HSE06 ΔSCF on r2SCAN geometries predicts that S(C)-H(i) in diamond (carbon) (charge -1, atom: S with 1 H at 1.28 Å and 4 C at 1.71 to 1.86 Å, part of the defect) (remark: such values missed their lab check, which had only other elements; one k-point can split like atoms by about 0.3 eV) has a core-level S 2p binding-energy shift (relative to S on C's site at charge +2) of -7.48 eV.